First-principles data

Within r2SCAN, Mg2TcO4 (Imm2) is found to have a calculated band gap of 1.73 eV.

KAmO3 (#221) was studied in HSE06, where its calculated band gap equals 2.53 eV.

Within HSE06, K2H(BH4) (Imm2) is found to have a calculated band gap of 4.90 eV.

Zn3Fe4Mo6O24 (#2) was studied in HSE06, where its calculated band gap equals 1.59 eV.

Within HSE06, KCaCoH6 (#216) is found to have a calculated band gap of 4.37 eV.

Within HSE06, GeO2 (#5) is found to have a calculated band gap of 5.38 eV. In experiments on GeO2 (amorphous), the optical gap is 5.6 eV (absorption edge, fused glass).

RbCe2Br7 (#65) was studied in HSE06, where its calculated band gap equals 4.23 eV.

TlBiMnF6 (#163) was studied in HSE06, where its calculated band gap equals 4.72 eV.

NaZnRhF6 (#163) was studied in HSE06, where its calculated band gap equals 4.71 eV.

Within HSE06, SrTi2O5 (#63) is found to have a calculated band gap of 3.92 eV.

LiMg(NH3)2(BH4)3 (#176) was studied in HSE06, where its calculated band gap equals 7.89 eV.

Within HSE06, LiGdYbS3 (#12) is found to have a calculated band gap of 0.62 eV.